SnRh7 in Fm-3m | Ziman's formula (on r2SCAN's electron-phonon coupling, with PBEsol's spin-orbit correction) | d ln ρe-ph/dT at T = 300 K (r2SCAN, SOC-corrected where applicable): 0.367 % per K
Ag2Tl2GeTe4 in Fmm2 | r2SCAN+rVV10 | formation enthalpy: -0.19 eV/atom
InBi2Te4 in R-3m | optB86b-vdW | computed bandgap: 0.00 eV
Fe2Mn3Si3 in P63/mcm | r2SCAN | formation enthalpy: -0.36 eV/atom